Calculated properties

| Crystal | Space group | Case | Method | Result |
|---|---|---|---|---|
| Au$_3$InCl$_6$ | R-3, no. 148 | - | HSEsol | calculated least direct gap 3.75 eV; density 5.06 g/cm³; energy above competing phases 47 meV/atom |
| Ta$_2$Ir$_3$Cu$_5$ | P4/mmm, no. 123 | non-spin-polarized | DFT (PBE) | energy of formation -0.26 eV per atom |
| Ag2AlBS4 | Pc | - | r2SCAN meta-GGA | energy of formation -0.61 eV per atom |
| Pb(OH)2 | Fdd2 | - | r²SCAN+rVV10 | net moment 0.00 μB per atom |
| RbCoCl$_3$ | P6$_3$/mmc, no. 194 | - | r²SCAN+U+rVV10 | net moment 0.00 μB per atom |
| Nd$_2$Th$_2$Si$_3$S | P4/mmm, no. 123 | - | r²SCAN+rVV10 | density 6.78 g/cm³; energy above competing phases 36 meV/atom; states at Fermi level 0.29 per eV per atom |
| TbB$_2$H$_2$ | P-3m1, no. 164 | - | DFT (PBE) | volume 8.3 Å³ per atom |
| BaSr$_4$O$_5$ | C2/m, no. 12 | - | HSEsol | energy of formation -2.80 eV per atom |
| KBiGeS4 | P21/c | - | r²SCAN+rVV10 | energy of formation -0.76 eV per atom |
| Ca$_2$IrH$_5$ | P4/nmm, no. 129 | - | r2SCAN meta-GGA | energy of formation -0.72 eV per atom |
| perovskite KNiF$_3$ | Pm-3m, no. 221 | - | r²SCAN+U | net moment 0.00 μB per atom |
| YScMgZn | F-43m, no. 216 | - | DFT (PBE) | calculated band gap 0.00 eV |